Compound; Space group; System; Method; Remark; Result
MgMnTe₂; P4̄m2, tetragonal; -; PBEsol+U+SOC; not the ground state; "largest atomic spin magnetic moment 4.556 μ_B; maximum absolute site-resolved orbital moment m_orb 0.011 μ_B"
Cs₃IrF₆; C2/m, monoclinic; Oᵢ (q = 0), 30-atom supercell; DFT-PBEsol; doubtful: differences from other cells or methods may come from unequal k-meshes, smearings or other settings; largest atomic spin magnetic moment 0.667 μ_B
copper metasilicate; Pmma, orthorhombic; -; mBJ; not the ground state; largest atomic spin magnetic moment 0.792 μ_B
LiErS₂; R3̄m, rhombohedral; -; TASK; -; largest atomic spin magnetic moment 2.859 μ_B
MnNi₃; P6₃/mmc, hexagonal; (0001) face, film 4.0 angstroms in thickness; AM05; -; largest atomic spin magnetic moment 3.652 μ_B
CrFeSi; F4̄3m, cubic; (110) face, film 5.6 angstroms in thickness; DFT-PBEsol; -; largest atomic spin magnetic moment 1.664 μ_B
YScN₂; R3m, rhombohedral; Nᵢ (q = 0), 48-atom supercell; DFT (r2SCAN); doubtful: the result may have an error that comes from the set-up or the analysis; largest atomic spin magnetic moment 0.164 μ_B
CsCr5S8; C2/m; -; DFT (LDA); not the ground state; largest atomic spin magnetic moment 3.255 μ_B
corundum-type vanadium trioxide; -; (101̄1) face, film 6.0 angstroms in thickness; DFT (r2SCAN); -; largest atomic spin magnetic moment 1.857 μ_B
cesium manganese tribromide; P6₃/mmc, hexagonal; (101̄0) face, film 13.1 angstroms in thickness; DFT (r2SCAN); not the ground state; largest atomic spin magnetic moment 4.592 μ_B
VNbO₄; C2/c, monoclinic; (110) face, film 8.8 angstroms in thickness; hybrid DFT (HSE06); -; largest atomic spin magnetic moment 1.625 μ_B
Rb3NaRu2O8; P-3m1; -; TASK; -; largest atomic spin magnetic moment 1.134 μ_B